Computed values

Crystal & Symmetry & Case & Functional & Remark & Result \\
\hline
gaseous W(CO)3 & - & name: tricarbonyltungsten & PBE0-D3(BJ)//ωB97X-D3(BJ) & - & adiabatic electron affinity (AEA) 1.84 eV \\
amorphous phase of In-Ga-Zn-O with 1:3:2 cation stoichiometry & - & O atom (bonded to 1 Ga and 3 Zn; 2.96 Å from the defect) at an O vacancy (charge 0; the missing O was bonded to 1 Ga and 3 Zn; nearest metals Zn at 1.2 Å, Ga at 1.4 Å, Zn at 3.0 Å, Zn at 3.2 Å and Ga at 3.2 Å) & LAK on r2SCAN geometries & such values missed their lab check; a learned potential made the glass; includes a lasting rearrangement of the glass & ¹⁷O quadrupole coupling constant (C_Q) 2.36 MHz \\
initially bare α-quartz SiO2(0001), closed by siloxane bridges, after replacing 2.8 O per nm² by S & - & 1.44 nm² cell & HSE06//r2SCAN+rVV10 & - & ΔE$_{vac}$ vs. the unmodified surface (referenced to the potential deep in the slab) -0.13 eV \\
bare RuAl(110) surface & - & surface Al atom (bonded to 6 Ru and 3 Al, and to C and 2 Co of the adsorbate; level with the adsorbate-free surface's top heavy atom) beside intact adsorbed dicobalt hexacarbonyl tert-butylacetylene, coverage 1.00 per nm² & r2SCAN+rVV10 & partly dissociated, with a bond stretched by over 18%; at best metastable, as a reacted form is lower & shortest Al–Ru bond 2.53 Å; maximum bond distance r$_{max}$(Al–Ru) 2.68 Å; shortest Al–Al bond 2.93 Å; maximum bond distance r$_{max}$(Al–Al) 3.01 Å; aluminum–carbon bond distance to the adsorbate 2.17 Å; min. Al-Co bond length (Co in adsorbate) 2.56 Å \\
4H-SiC & P63mc & Mg on Si's site next to a vacancy of C, in its lowest form at each charge & hybrid DFT (HSE06) & not checked against measurements & Ω$_{rel}$ at q = 0 4.2 Å^3; biaxial strain coefficient of the formation energy, (001) plane, tensile strain positive, charge state q = 0 -116 meV/%; strain sensitivity of the defect formation energy under [100] uniaxial tensile stress, signed minimum over orientations (q = 0) -57 meV/%; strain sensitivity of the defect formation energy under [100] uniaxial tensile stress, signed maximum over orientations (q = 0) -40 meV/% \\
reaction Rh(C2H4)2(Cp)* → Rh(C2H4)(Cp)* + C2H4* on Rh(100) & - & - & RPBE//rev-vdW-DF2 & an adsorbate's ring lies on the surface, and has nearly left its metal; an earlier saddle may be higher & activation energy from the adsorbed reactant 0.23 eV \\
reaction CH3* → CH2* + H* on Si-terminated C54-TiSi2(111) precovered with 10.3 CH3 per nm² & - & 1.36 nm² cell & optB88-vdW//rev-vdW-DF2 & the same calculation in rev-vdW-DF2 missed its lab check on clean surfaces' barriers; the layer has a lower arrangement that the search missed; the surface itself rearranges; counts from the reactant's rearranged layer; may include a further rebuilding of the surface & TS energy shift, covered minus clean surface, gas-referenced 0.83 eV \\
Si0.5Ge0.5(100)-(2×1), with one Cl on each dimer atom & - & etch step Cl2(g) → Cl (held as an anion, near the surface but with no covalent bond to it) + Cl (on the site's neighbour Ge and the site's own Si), with the surface's Ge-Si (the named bond) parted (the first reaction of Cl2 near the Si-Ge dimer bond of (*Ge)2(*GeCl)SiCl), near the site: one Ge that starts bonded to Cl at 2.16, Si at 2.40, Si at 2.41 and Si at 2.46 Å, 1.22 nm² cell & HSE06-D3(BJ)//r2SCAN+rVV10 & its k-points omit Γ, so the gap may be too wide; one random arrangement of the alloy & theoretical initial thin-slab band gap including surface states 1.89 eV; E$_{HOMO}$ (slab, before reaction, vs. vacuum) -6.59 eV; slab LUMO energy vs. vacuum before the reaction step -4.69 eV; theoretical band gap of the thin slab at the transition state, including surface states 1.69 eV; theoretical HOMO–LUMO gap of the thin slab with the reaction products adsorbed, including surface states 1.47 eV \\
substitutional nitrogen (N_O) near the interface in an amorphous HfO$_2$-on-In$_2$O$_3$ stack, both layers amorphous & - & 5.5 Å into the amorphous In2O3 from interface 1 & hybrid DFT (HSE06) & one site in one model; shallow levels aren't counted; includes a wider rearrangement of the stack; a lower state of another sort isn't counted & q(E$_F$ = E$_{VBM}$), a-In$_2$O$_3$ 7 e; q at E$_F$ = E$_{CBM}$ of amorphous In$_2$O$_3$ 5 e \\
Pd diffusion along the (10-12)[1-210] symmetric tilt grain boundary in hcp Ru & - & - & DFT (PBEsol) & the same calculation in r2SCAN missed its lab check & migration energy of the substitutional palladium–ruthenium vacancy complex along [1-210] 2.75 eV; migration energy of the substitutional palladium–ruthenium vacancy complex along [10-1-1] 3.11 eV \\
elementary step CH$_3$CH* → CH$_2$CH* + H* on the Al/Cu-terminated η2-CuAl(001) surface, with cell axes ordered b < c < a & - & - & RPBE//rev-vdW-DF2 & - & activation energy from the adsorbed reactant 1.25 eV \\
pristine Ni(111) & - & Cl atom (bonded to 3 Ni of the surface) of the adsorbed product of the step MoO2Cl2 → MoO2Cl* + Cl*, coverage 1.20 per nm² & RPBE ΔSCF on r2SCAN+rVV10 geometries & not checked against measurements; the product may have lower forms & BE(Cl 2p3/2) + Φ(adsorbate-free surface) − BE(Cl 2p3/2, Cl bonded to Mo in MoO$_2$Cl$_2$ gas) -2.94 eV \\
antipolar orthorhombic (Pbca) HfO2 with Er on 6.25% of the cation sites and compensating vacancies on 1.56% of the O sites & - & clamped to the polar phase's (111) plane at -2% biaxial strain, in its own lowest orientation, one quasi-random Hf30Er2O63 cell & r2SCAN+rVV10 & - & cell volume normalized per cation site 32.55 Å^3; half the trace of the in-plane stress tensor (tensile positive) -8.1 GPa \\
HCl* → Cl* + H* on mixed Al/Rh-terminated RhAl(110), P-precovered at 7.9 per nm² & - & 1.01 nm² cell & rev-vdW-DF2 & the layer has a lower arrangement that the search missed; the surface itself rearranges; the search may have missed a lower arrangement of the layer & Cl-H bond length in the transition state (breaking bond) 1.45 Å; absolute value of the transition-state imaginary frequency, frozen slab 32 cm-1; net atomic Bader charges summed over the adsorbate in the transition state -0.23 e; ZPE correction to the forward barrier -0.04 eV \\
reactant complex of the gas-phase ligand exchange Sb(N(CH3)2)3 + Zn(C2H5)2 → Sb(N(CH3)2)2(C2H5) + Zn(N(CH3)2)(C2H5) & - & singlet & r2SCAN-D4//ωB97X-D3(BJ) & not checked against measurements & ΔH(298 K) relative to separated reactants -51.9 kJ mol⁻¹ \\
acid-promoted hydrolysis of the Zr–N linkage in ZrF$_3$-NHZr(OH)$_3$, a molecular model of surface-oxidised zirconium nitride, by H$_3$O⁺ in the aqueous phase & - & 3 further explicit waters, etchant at 1 mol/L, hydrolysis & ωB97M-V/C-PCM//B3LYP-D4 & this method missed its lab check; includes the metal's uptake of water; the metal may hold too few waters; forms with a further bridge, which can be much lower, were left out & free energy of the pre-reaction complex with respect to the isolated reactants at 25 °C -232.4 kJ mol⁻¹; relative free energy of the transition state with respect to the separated reactants, Zr-N scission and H transfer at 25 °C -156.2 kJ mol⁻¹ \\
monoclinic Ga$_2$O$_3$ & - & complex formed by the gallium vacancy and a hafnium substitutional on gallium, charge -1, spin 1/2, on the Ga site with 4 O at a mean 1.84 Å and the Ga site with 4 O at a mean 1.84 Å, about Cs symmetry, nucleus: O with 2 Ga at 1.98 to 1.99 Å, with the most spin & r2SCAN on HSE06 geometries & this charge is never the stable one & quadrupolar coupling constant χ of oxygen-17 -14.0 MHz; net unpaired spin inside the atomic Voronoi polyhedron 0.896 electrons \\
bare Mo(110) surface & - & band of the symmetric stretch of H bonded to Mo and Si (mixed with the antisymmetric stretch of H bonded to Mo and Si; one mode per cell) at the reacting site after the step SiH2Cl* → SiH2* + Cl* (earlier: SiH2Cl2 dissociates at its bond to Cl), 1.1 nm² cell & r2SCAN+rVV10 & the product may have lower forms & participation of the named motion in the band 67 % \\
gallium zinc oxide (amorphous, 2 Ga per 1 Zn) & - & O atom (bonded to 3 Ga and 1 Zn; 3.14 Å from the defect) at an O vacancy holding one H (charge -1; as H on metal; the missing O was bonded to 3 Ga; nearest metals Ga at 1.2 Å, Ga at 1.8 Å, Ga at 2.8 Å, Ga at 2.9 Å and Zn at 3.5 Å) & DFT (r2SCAN) & such values missed their lab check; a learned potential made the glass; metals trap two of the electrons; the sign means little, as η is near 1 & ¹⁷O quadrupole coupling constant (C_Q) 2.89 MHz; EFG asymmetry parameter η 0.95 \\
β-ZrF4(100) & - & ligand transfer F* + CH3COCl → Cl* + CH3COF, which hands Cl to a top Zr atom (originally bonded to 6 F), 1.54 nm² cell & rev-vdW-DF2//r2SCAN+rVV10 & not checked against measurements & adsorption energy of the unreacted molecule (negative = exothermic) -1.03 eV; ΔE$_{rxn}$ (separated reactants → separated products) 0.16 eV; reaction energy before product desorption, relative to the separated reactants -0.15 eV; product desorption energy 0.32 eV \\
[Sn(C$_6$H$_4$O$_2$)(OH)$_4$]²⁻ anion in water & - & octahedral, singlet, ligand bound by 2 phenolic O; ligand, in any protonation state: catecholate & B3LYP-D4/C-PCM with no outer waters & - & shortest bond length from Sn to the ligand's phenolic O 2.128 Å; longest bond length from Sn to the ligand's phenolic O 2.136 Å; min. bond length (Sn-OH) 2.064 Å; length of the longest tin–hydroxide bond 2.087 Å \\
amorphous phase of In-Ga-Zn-O with 2:1:3 cation stoichiometry & - & O atom (bonded to 1 Ga and 3 Zn; 3.19 Å from the defect) at an O vacancy holding one H (charge +1; as H on metal; the missing O was bonded to 2 In and 1 Ga; nearest metals In at 2.1 Å, In at 2.3 Å, Ga at 2.7 Å, Zn at 3.0 Å and Ga at 3.2 Å) & LAK on r2SCAN geometries & such values missed their lab check; a learned potential made the glass; includes a lasting rearrangement of the glass & ¹⁷O quadrupole coupling constant (C_Q) -3.05 MHz \\
gas-phase insertion pathway from InF$_3$ + GeH$_2$ to In(GeH$_2$F)F$_2$ & - & - & collision theory for hard spheres 5 Å across & not checked against measurements; no saddle was found, and the real rate may be far lower; may be far slower at low pressure & decadic logarithm of an upper limit on the reaction rate constant in cm³ per molecule per second at 100 °C in the high-pressure limit -9.5; decadic logarithm of an upper limit on the reaction rate constant in cm³ per molecule per second at 200 °C in the high-pressure limit -9.5; decadic logarithm of an upper limit on the reaction rate constant in cm³ per molecule per second at 300 °C in the high-pressure limit -9.4; decadic logarithm of an upper limit on the reaction rate constant in cm³ per molecule per second at 400 °C in the high-pressure limit -9.4 \\
monoclinic (P21/c) ZrO2 with V on 3.12% of the cation sites and N on 1.56% of the anion sites & - & stress-free, one quasi-random Zr31VO63N cell & r2SCAN+rVV10 & - & effective coordination number around V 3.0; mean bond length at V sites 1.770 Å; effective coordination number around Zr 6.7; mean bond length at Zr sites 2.142 Å; effective coordination number around O 3.4; mean bond length at O sites 2.137 Å \\